{"compound": "Ge-doped wurtzite ZnO with Ge on 2.08% of cation sites and charge-compensating vacancies on 2.08% of cation sites", "system": "zero stress, one Zn46GeO48 special quasirandom structure (SQS)", "method": "r2SCAN+rVV10", "remark": "not checked against measurements", "static dielectric constant in the c-plane, strain-clamped": 8.93, "static dielectric tensor component ε33 at fixed strain": 9.92}
{"compound": "wurtzite GaN with 8.33% Sr and 8.33% Zr on the cation sublattice", "system": "zero stress, one Ga40Sr4Zr4N48 special quasirandom structure (SQS)", "method": "r2SCAN+rVV10", "remark": "not checked against measurements", "static dielectric constant in the c-plane, strain-clamped": 11.02, "static dielectric tensor component ε33 at fixed strain": 12.87}